[r2SCAN+rVV10//rev-vdW-DF2] elementary step Mo(CH₃)F₅* + * → MoF₅* + CH₃* on Mo(321) (remark: this method puts whole depositions too far uphill): reaction energy with each species adsorbed separately = -1.69 eV
[RPBE//r2SCAN+rVV10] clean ruthenium (0001) surface, reaction CoCp2 → Co(C5H5)* + C5H5* (CoCp2 = bis(cyclopentadienyl)cobalt), A = 1.01 nm² per cell (remark: not checked against measurements): reaction energy with the products still adsorbed, referenced to the separated reactants = -1.79 eV